DFT results

## Hf3S3Se2Te (Cm, #8)
HSE06+D3 results
average interlayer distance d: 6.371 Å

## Mo5S7SeTe2 (Cm)
r²SCAN+D3(BJ) results
average interlayer distance d: 6.510 Å

## Hf2VSe3Te3 (Cm, #8)
r²SCAN+D3(BJ) results
average interlayer distance d: 6.535 Å

## Sn2S3 (P2_1/m, #11)
r²SCAN+rVV10 results
average interlayer distance d: 6.075 Å

## SnPtO4 (C2/m, #12)
HSE06+D3 results
average interlayer distance d: 4.314 Å

## TiVSn2S8 (P2/m, #10)
r²SCAN+D3(BJ) results
average interlayer distance d: 5.712 Å

## Zr2TiSn2Se10 (C2/m, #12)
HSE06+D3 results
average interlayer distance d: 6.317 Å

## AgP2VS6 (P2/c, #13)
rVV10 results
remark: not the ground state
average interlayer distance d: 6.460 Å